First-principles data

Ba2Au2Sn [#71], -3% (100) biaxial strain by r²SCAN => longest distance from Ba to its first shell of neighbours 4.136 Å, strain normal to the (100) plane 2.974 %